First-principles data

| Formula | Space group | Case | Method | Remark | Result | lab value |
|---|---|---|---|---|---|---|
| monoclinic HfO2 | P21/c | F on O's site next to Y on Hf's site, charge +1, spin 1/2, on the O site with 3 Hf at a mean 2.08 Å, about C1 symmetry, nucleus: Hf with 7 O at 2.06 to 2.18 Å, 2.13 Å from the atom with the most spin | PBEsol on HSE06 geometries | the isotropic part lacks core polarization | Hf-177 isotropic HFCC -14.3 MHz; dipolar ¹⁷⁷Hf hyperfine coupling constant T (A∥ = a_iso + 2T) 0.45 MHz | - |
| clean Pt(111) surface | - | surface Pt atom (bonded to H and 9 Pt; 0.1 Å above the adsorbate-free surface's top heavy atom) beside the adsorbed product of the step NH2* → NH* + H* (earlier: NH2 is adsorbed alone), coverage 0.94 × 10¹⁴ cm⁻² | r2SCAN ΔSCF on r2SCAN+rVV10 geometries | the program warned about the relaxation's electronic state; the product may have lower forms | Pt 4f7/2 BE (vs. EF, one-point calibration to experiment) 71.61 eV; Pt 4f7/2 relative binding energy (substrate line set to zero) 0.55 eV; Pt 4f7/2 XPS shift due to initial-state effects, measured from the substrate's own peak 0.07 eV; final-state term of ΔEB(Pt 4f7/2) relative to the substrate peak 0.48 eV | - |
| Ir(C2H4)2(acac) adsorbed on the Ir(100) surface | - | acac: acetylacetonate | rev-vdW-DF2 | this method missed its lab check on binding energies | Gibbs adsorption energy within the harmonic approximation at 200 °C and 10 Pa -2.08 eV; Gibbs adsorption energy within the harmonic approximation at 300 °C and 10 Pa -1.74 eV; Gibbs adsorption energy within the harmonic approximation at 400 °C and 10 Pa -1.42 eV | - |
| diamond(100)-(2×1), with one H on each dimer atom, after adsorbing 1.0 O per nm² | - | reaction 1/2 O2(g) → O(surface), 1.01 nm² surface cell | r2SCAN+rVV10 | this method missed its lab check on metals; a rebuilt layer, which a real surface needn't reach | coverage-averaged reaction energy, 0 → this coverage -1.76 eV | - |
| amorphous oxide of In and Zn in the atomic ratio 2:1 | - | O atom (bonded to 4 In; 3.44 Å from the defect) at an O vacancy holding one H (charge -1; as H on metal; the missing O was bonded to 3 In; nearest metals In at 1.9 Å, In at 2.0 Å, In at 2.7 Å, Zn at 3.0 Å and Zn at 3.1 Å) | r²SCAN | not checked against measurements; a learned potential made the glass; it may ionize in a larger cell; metals trap two of the electrons, and in HSE06 such forms are almost never as stable as charge +1; without the cell's charged background, about 0.2 eV higher per unit of positive charge; with the core hole its sign may differ | initial-state chemical shift of the O 1s binding energy from its mean in the defect-free film 0.83 eV; O 1s binding energy shift in the initial-state approximation, relative to the same atom without the defect 0.26 eV | - |
| bilayer of a-HfO2 on top of a-InGa3Zn2O8 | - | O atom (bonded to 1 H at 0.97 Å, 1 Zn at 2.02 Å, 1 In at 2.18 Å and 1 Hf at 2.30 Å; bonded to the added H; 0.1 Å into the amorphous InGa3Zn2O8 from the interface) at a Ga vacancy with added H (charge +1; spin moment 1 μB; 1.4 Å into the amorphous InGa3Zn2O8 from the interface) in a stack | r2SCAN ΔSCF on HSE06 geometries | atoms' shifts narrowly missed their lab check; one small model of the interface; the mean of any spin-split line; includes a wider rearrangement of the stack; atoms move off their sites; the passivant doesn't stay bonded at the defect | O 1s core-level shift with respect to the mean binding energy in the interior of a-InGa3Zn2O8 without the defect 1.52 eV | - |
| a-In–Ga–Zn–O with cation ratio In:Ga:Zn = 1:1:2 | - | Zn atom (neighbours O at 1.92, 2.00 and 2.05 Å; H at 1.69 Å; nearest metal Zn at 3.03 Å; 1.69 Å from the defect) at an O vacancy holding one H (charge +1; as H on metal; the missing O was bonded to 1 Ga and 3 Zn; nearest metals Zn at 1.8 Å, Zn at 1.8 Å, Zn at 2.2 Å, Ga at 2.7 Å and Zn at 3.3 Å) | LAK on r2SCAN geometries | such values missed their lab check; a learned potential made the glass; the sign means little, as η is near 1 | zinc-67 quadrupolar coupling C_Q 13.0 MHz; η (EFG) 0.99 | - |
| zinc-blende GaAs | F-43m | Cr migration by the interstitial mechanism, path: the lowest for long-range travel, charge +1 | HSE06 | - | diffusion energy barrier 0.48 eV | - |
| platinum dialuminide | Fm-3m, No. 225 | fluorite-type structure, under 2 GPa hydrostatic tension | PBEsol | - | lattice parameter a 5.926 angstrom | PtAl2 (cubic, Fm-3m) at ambient pressure: a = 5.922 Å |
| wurtzite ZnO with Y on 4.17% of the cation sites and compensating vacancies on 2.08% of the cation sites | - | stress-free, one quasi-random Zn45Y2O48 cell, single domain | r2SCAN+rVV10 | not checked against measurements | elastic constant C11 190 GPa; elastic constant C12 119 GPa; elastic constant C13 106 GPa; elastic constant C33 209 GPa; elastic constant C44 35 GPa | - |
| reaction CoCp(CO)2* → Co(cyclo[CCHCHCHCH])(CO)2* + H* on Co/Si-terminated CoSi(100) precovered with 5.1 I per nm² | - | surface cell area 1.56 nm² | harmonic transition-state theory on RPBE//rev-vdW-DF2 | the barrier may be too high, as the path starts above the reactants' lowest state; may be too fast, as any rise to the separated fragments isn't counted | log10(sr) at 300 °C, with sr the reactive sticking coefficient without blocking by the layer -30.9 | - |
| a-In–Ga–Zn–O with cation ratio In:Ga:Zn = 1:4:1 | - | O atom (bonded to 1 In and 3 Ga; 3.72 Å from the defect) at interstitial H (charge -1; as a hydroxyl; nearest metals Ga at 2.5 Å, Ga at 2.5 Å, Ga at 2.7 Å, Ga at 2.9 Å and Zn at 2.9 Å) | r²SCAN | such values missed their lab check; a learned potential made the glass; metals trap two of the electrons, and in HSE06 such forms are almost never as stable as charge +1; includes a lasting rearrangement of the glass | oxygen-17 quadrupolar coupling C_Q 1.90 MHz; η (EFG) 0.22 | - |
| cubic yttrium oxide | - | Al–H complex (Al_Y–H_i), charge 0, spin 1/2, on the Y site with 6 O at a mean 2.28 Å, about C1 symmetry, nucleus: Y with 6 O at 2.20 to 2.46 Å, 3.97 Å from the atom with the most spin | HSE06 | this charge is never the stable one | site spin magnetisation (Voronoi-cell integration) 0.010 electrons; integrated s spin density inside the atomic PAW sphere 0.003 electrons; p-orbital spin population in the atom's PAW sphere 0.012 electrons; integrated d spin density inside the atomic PAW sphere 0.009 electrons; f-orbital spin population in the atom's PAW sphere 0.003 electrons | - |
| clean Mo(110) surface | - | Si atom (in C4H11NSi; bonded to 2 H and N, and to 3 Mo of the surface) of reacted SiH3(NEt2) (split into C4H11NSi (on Mo) and 2 × H (on Mo)), coverage 0.89 × 10¹⁴ cm⁻² | r2SCAN ΔSCF on r2SCAN+rVV10 geometries | its lab check passed, but had no case like this; other products may be lower | Si 2p3/2 BE (vs. EF, one-point calibration to experiment) 100.09 eV | - |
| amorphous Ga-Zn oxide (Ga:Zn = 5:1) | - | Ga atom (neighbours O at 1.80, 1.83, 1.85 and 1.86 Å; nearest metal Ga at 3.12 Å; 4.22 Å from the defect) at an O vacancy holding one H (charge 0; as H on metal; the missing O was bonded to 3 Ga and 1 Zn; nearest metals Ga at 1.6 Å, Ga at 1.9 Å, Ga at 2.0 Å, Zn at 2.6 Å and Ga at 3.5 Å) | HSE06 on r2SCAN geometries | not checked against measurements; a learned potential made the glass; this method's Ga and In couplings were 30 to 70% too small in two measured radicals; the isotropic part lacks core polarization; this form is never the stable one in HSE06 | isotropic ⁶⁹Ga hyperfine interaction A_iso 93.0 MHz; ⁶⁹Ga hyperfine tensor eigenvalue closest to zero 90.0 MHz; ⁶⁹Ga HFC tensor principal value of intermediate magnitude 91.0 MHz; ⁶⁹Ga hyperfine coupling Azz (largest-magnitude principal value) 99.0 MHz | - |
| beta-Si3N4 | P63/m | Si on N's site next to Ti on Si's site, charge +1, on the N site with 3 Si at 1.73 Å | r²SCAN | such values missed their lab check | initial-state N 1s core-level binding energy shift relative to the pristine crystal for an atom 3.4 Å from the defect center (higher value of 2 inequivalent site types at that distance) 1.11 eV; initial-state N 1s BE shift vs. pristine bulk (one atom, 3.6 Å from defect center) 0.41 eV; initial-state N 1s BE shift vs. pristine bulk (one atom, 4.0 Å from defect center) 0.42 eV | - |
| clean Cu(111) surface | - | N atom (bonded to 2 C and Si, and to Cu of the surface) of intact adsorbed trimethyl(pyrrolidino)silane, coverage 0.67 × 10¹⁴ cm⁻² | RPBE ΔSCF on r2SCAN+rVV10 geometries | not checked against measurements | core-level N 1s binding-energy shift (relative to N bonded to 2 C and Si in gaseous SiMe3(NC4H8), after adding the adsorbate-free surface's work function) -0.07 eV | - |
| zirconium disilicide | Cmcm, No. 63 | vacancy-assisted Cr migration, substitutional on the Zr site, bound to V_Zr, lattice parameters c < a < b | r²SCAN | - | Bader charge on Cr at the saddle point 0.58 e; μ(Cr) at the transition state 2.49 Bohr magnetons; transition-state relaxation volume -0.9 Å³; shortest Cr-Si interatomic distance at the saddle point 2.31 angstrom | - |
| α-alumina | - | Y–O complex (Y_Al–O_i), q = +1, S = 1/2, approximately C1 symmetry | HSE06 | - | spin population summed over all Al atoms 0.00 electrons; spin population summed over all O atoms 1.00 electrons; spin population summed over all Y atoms -0.01 electrons | - |
| amorphous Ta3N5 | - | reaction Ta-N + HCl → Ta-Cl + H-N of one molecule with one Ta-N bond, at one 1.92 Å bond picked for a low transition state, with the attacked Ta bonded to 5 N, and the leaving N to 3 Ta at angles of 104° and 141° to the bond, in the product | r2SCAN+rVV10 | a learned potential made the glass; other bonds change too; the molecule falls apart with no barrier; the attacked bond doesn't fully break | internuclear distance r between the attacked tantalum and the leaving nitrogen 2.02 angstrom; r(Ta_attacked–Cl_molecule) 2.62 angstrom; r(Cl_mol···H_transferred) 3.82 angstrom; leaving N–transferred H separation 1.03 angstrom | - |
| hydroxylated monoclinic ZrO2(-111) surface (4.5 bridging OH/nm²) | - | surface O atom (bonded to 3 Zr, and to Si of the adsorbate; 0.9 Å below the adsorbate-free surface's top heavy atom) beside intact adsorbed SiF4, coverage 0.75 × 10¹⁴ cm⁻² | r2SCAN+rVV10 | a bond of the surface opens | smallest bonded O–Zr distance 2.24 angstrom; longest O–Zr bond length 2.34 angstrom; O(surface)-Si(adsorbate) bond distance 1.78 angstrom | - |
| the gas-phase dissociative ionization e⁻ + WOF4(AsH3) → WF4(AsH3) + O⁺ + 2 e⁻ | - | - | CCSD(T)//ωB97X-D3(BJ) | not checked against measurements; a large triples correction | Eth (thermochemical, 0 K) 20.80 eV | - |
| heavily doped GaAs (F-43m) with 3.12% substitution of Ga by Hg ([Hg] = 6.9×10²⁰ cm⁻³) | - | neutral dopants in a periodic supercell, undoped r2SCAN lattice parameters, without SOC | HSE06 on r2SCAN geometries | not checked against measurements | no. of itinerant holes per dopant atom 1; calculated Eg (undoped host) 1.304 eV | - |
| bare TiN(111), ending in Ti | - | surface Ti atom (bonded to 3 N, and to O and Ru of the adsorbate; 0.2 Å above the adsorbate-free surface's top heavy atom) beside reacted RuO4 (split into Ru (on Ti) and 4 × O (on Ti)), coverage 1.08 × 10¹⁴ cm⁻² | RPBE ΔSCF on r2SCAN+rVV10 geometries | its lab check passed, but had no case like this; other products may be lower | Ti 2p3/2 relative binding energy (substrate line set to zero) -0.12 eV | - |
| formation of Al* and F* from AlF* on a Ni2Al3(10-11) slab with Al termination | - | - | RPBE//rev-vdW-DF2 | - | forward activation barrier from the adsorbed reactant 0.82 eV; TS energy vs. gas-phase reactant -1.15 eV | - |
| gaseous Nb(NtBu)Br3 | - | name: tribromo(tert-butylimido)niobium | G0W0@ωB97X-D3(BJ)//ωB97X-D3(BJ) | not checked against measurements | vertical ionization energy from occupied level 7 (counted from the HOMO, degenerate levels as one) 12.5 eV; vertical ionization energy from occupied level 8 (counted from the HOMO, degenerate levels as one) 12.8 eV; vertical ionization energy from occupied level 9 (counted from the HOMO, degenerate levels as one) 13.2 eV; vertical ionization energy from occupied level 10 (counted from the HOMO, degenerate levels as one) 13.6 eV; vertical ionization energy from occupied level 11 (counted from the HOMO, degenerate levels as one) 14.4 eV; vertical ionization energy from occupied level 12 (counted from the HOMO, degenerate levels as one) 15.7 eV | - |
| a-In–Ga–Zn–O with cation ratio In:Ga:Zn = 3:2:1 | - | O atom (bonded to 4 In; 3.33 Å from the defect) at interstitial H (charge +1; as a hydroxyl; nearest metals In at 2.5 Å, In at 2.5 Å, In at 2.6 Å, In at 3.1 Å and Ga at 3.3 Å) | LAK on r2SCAN geometries | such values missed their lab check; a learned potential made the glass | oxygen-17 quadrupolar coupling C_Q -1.65 MHz | - |
| In2O3 with an amorphous structure | - | In atom (bonded to 6 O; 2.69 Å from the defect) at interstitial H (charge -1; as a hydroxyl; nearest metals In at 2.6 Å, In at 2.7 Å, In at 2.7 Å, In at 2.9 Å and In at 3.5 Å) | LAK on r2SCAN geometries | such values missed their lab check, which had only other elements; a learned potential made the glass; it may ionize in a larger cell; metals trap two of the electrons, and in HSE06 such forms are almost never as stable as charge +1; includes a lasting rearrangement of the glass | ¹¹⁵In quadrupole coupling C_Q (eQV_zz/h) 208 MHz | - |
| palladium silicide | P-62m, No. 189 | one Cl atom captured by the Si monovacancy, ground-state Si site, CN of Cl = 9 Pd, including the cost of creating the vacancy, Cl delivered from HCl with H2 evolved, Si to its elemental state | r2SCAN+rVV10 on rescaled r2SCAN geometries | not checked against measurements | solution energy without ZPE correction 3.03 eV; solution energy with zero-point vibrational energy (ZPVE) evaluated at the r2SCAN level 3.01 eV | - |
| Si–O bond cleavage in Si(OSiH3)(OH)2-OH (SiO2 cluster model) by HF with H3PO4 in aqueous solution | - | associative mechanism, 3 additional explicit waters, preformed etchant complex at 1 mol/L | B3LYP-D4/C-PCM | this method missed its lab check | free energy difference at 25 °C between the two points that fix the ωB97M-V barrier (upper minus lower) 55.0 kJ/mol | - |
| Al2O3 film on the Al0.25Ga0.75N(0001) substrate | - | interstitial H (charge -1; 3.4 Å into the amorphous Al2O3 from the interface at the Ga face (0001) of Al0.25Ga0.75N; nearest its centre are H at 0.0 Å, Al at 1.6 Å and Al at 1.7 Å) in a stack | PBEsol on HSE06 geometries | atoms' shifts narrowly missed their lab check; one small model of the interface; the glass has partly ordered | defect-induced Al 2p BE shift in the initial-state approximation (one atom, 2.5 Å from the defect center) -0.13 eV; initial-state ΔBE(O 1s) due to the defect (avg. of 2 atoms, 2.6 Å from defect center) 0.04 eV; defect-induced ΔEB(Al 2p) (initial state, one atom 2.8 Å from the defect center, lower of 2 distinct values there) -0.25 eV; defect-induced Al 2p core-level binding energy shift (initial-state approximation, single atom at 2.8 Å from the defect centre, higher-valued of 2 groups there) -0.13 eV; defect-induced Al 2p BE shift in the initial-state approximation (one atom, 3.0 Å from the defect center) -0.36 eV; defect-induced Al 2p BE shift in the initial-state approximation (one atom, 3.2 Å from the defect center) -0.22 eV | - |
| the aqueous oxidation of the Ge-Ge bond of GeH2(OH)-GeH3 (a cluster model of germanium) by H2O2 with HF | - | 3 further explicit waters, etchant at 1 mol/L, its parts already together, multistep oxidation | PBE0-D3(BJ)/SMD//B3LYP-D4 | this method missed its lab check; no saddle was found, so a constrained structure stands in for it | relative Gibbs energy of TS1 (Ge-O bond forming and H transfer, 25 °C, separated reactants taken as zero) 58.9 kJ/mol | - |